Simulation summary

[RS-DDH] BaSrScNbO₆ [No. 8], under biaxial strain of +0.5% in the (001) plane: computed Eg^dir = 4.838 eV